DFT results

[PBEsol] orthorhombic AgCuIn₄ (space group Fmmm, No. 69), neutral In-site vacancy (site 2 of 2), 24-atom cell, from the pure elements: E_f = 0.92 eV
[r2SCAN] orthorhombic Na₂PtSe₂(100) (space group Cmc2₁, No. 36), 3.7 Å film: γ_surf = 0.65 J m-2
[HSE06+D3(BJ)] Ta3Te2 (space group I4/mmm), sheet, 1 layer (remark: doubtful): E_vac − EF = 3.71 eV
[r2SCAN] tetragonal IrCoNi₂Al₄(100) (space group I4mm, No. 107), 4.0 Å film: average nearest-neighbour interatomic distance = 2.471 angstrom, slab thickness d between the centres of the outermost atoms = 2.148 angstrom, shortest nearest-neighbor distance = 2.454 angstrom
[r2SCAN+D3(BJ)-ATM] YSc5InN7 (space group Cm): theoretical largest Eg near the Fermi energy = 0.955 eV, theoretical energy gap between occupied and unoccupied states = 0.955 eV
[AM05] tetragonal NaLaTiO₄(100) (space group P4/nmm, No. 129), 7.5 Å film (remark: doubtful: it includes the strain energy of another functional's geometry): γ_surf = 0.87 J m-2
[r2SCAN+rVV10] monoclinic Co₂Ge₃O₈ (space group C2/m, No. 12), substitutional Sn impurity at the Ge site (site 2 of 2), 1 in 6: cell spin magnetic moment = 12 μ_B, largest local spin magnetic moment μ_spin = 2.595 μ_B
[PBEsol] orthorhombic Ti₂NbSn(110) (space group Ama2, No. 40), 10.7 Å film: density of states N(E) averaged over approximately EF ± 0.2 eV = 1.343 states/eV per atom
[HSE06] Cu2GeTe3 (space group Fdd2), neutral Ge vacancy, 24-atom cell, from the pure elements (remark: doubtful: it includes the strain energy of another functional's geometry): E_f = 2.14 eV
[r2SCAN] trigonal Ti₃MoAl₂(101̄0) (space group P3̄m1, No. 164), 15.4 Å film: E_vac − EF = 3.98 eV
[HSE06] tetragonal Ga₂S₂Te (space group I4₁md, No. 109): average volume per atom = 26.2 Å^3/atom
[PBEsol] triclinic TiTeSe₄O₁₂ (space group P1̄, No. 2): average volume per atom = 15.1 Å^3/atom